Computed values

With r²SCAN+rVV10, we obtain for the reaction Si2H6(g) → SiH3* + SiH3* (dissociative adsorption; SiH3 goes to the In atom and SiH3 to the As atom) at two bonded surface atoms (bare In and bare As) on clean InAs(110) surface (lateral cell area of 1.57 nm²) a Si-In internuclear distance across the new bond in the optimized product structure of 2.59 angstrom and a Si-As internuclear distance across the new bond in the optimized product structure of 2.34 angstrom.